Simulation summary

## BAs (F-43m), (100) equi-biaxial tensile straining with free Poisson relaxation perpendicular to the plane
r2SCAN results
strain normal to the plane (at 0.8% biaxial strain): -0.4 %
strain normal to the plane (at 2% biaxial strain): -0.9 %
strain normal to the plane (at 4% biaxial strain): -1.8 %
strain normal to the plane (at 6% biaxial strain): -2.8 %
strain normal to the plane (at 8% biaxial strain): -3.8 %
strain normal to the plane (at 10% biaxial strain): -4.8 %